DFT results

| crystal | symmetry | system | theory | remark | result | experiment |
|---|---|---|---|---|---|---|
| InW | Pm-3m | - | LDA (VWN) | - | theoretical bandgap energy 0.00 eV | - |
| MgIn2HfO6 | P-3m1 | - | HSE06@PBE | - | theoretical bandgap energy 2.98 eV | - |
| L10 CuNi | P4/mmm | - | DFT-PBEsol | - | average volume per atom 10.8 Å^3/atom | - |
| Sb2S3 | C2/m | atomically thin sheet, 2 layers | PET-OMat-S+D3(BJ) (machine-learned potential) | - | cleaving energy 0.30 J/m² | - |
| MnFe2Ni3 | Pmmm | - | MACE-MPA-0 (machine-learned potential) | - | softest optical mode frequency at q = 0 (negative if unstable) 102.7 cm⁻¹ | - |
| TiMoSe4 | P-6m2 | - | r2SCAN+D3(BJ) | - | average DOS within approximately ±0.4 eV of the Fermi level 0.274 states/eV per atom | - |
| ScGe2InTe5 | P3m1 | Sb substituting for Te (site 1 of 5), 20% Sb | rev-vdW-DF2 | doubtful: the average over energy may be far from the value at the Fermi level itself, and can even change the other way | average DOS within approximately ±0.4 eV of the Fermi level 0.393 states/eV per atom | - |
| ordered In0.25Ga0.5Al0.25Sb0.5As0.5 | Cm | - | mBJ | - | theoretical bandgap energy 0.51 eV | - |
| LaB2O4Cl | P-1 | - | MACE-MPA-0 (machine-learned potential) | - | formation energy per atom -2.88 eV per atom | - |
| cubic AlP | - | - | PBE0 | - | theoretical widest gap in the density of states around EF 3.121 eV; theoretical occupied-unoccupied gap 3.121 eV | band gap = 2.45 eV (zincblende, 298 K, indirect) |
| Bi2Te2Se | - | atomically thin sheet | DFT-PBE | doubtful | VBM depth below vacuum 5.90 eV | - |
| GeC | P3m1 | boron replacing carbon (B_C) (site 4 of 5), 1 in 20 | rVV10 | doubtful: it includes the strain energy of another functional's geometry | substitution energy 0.54 eV | - |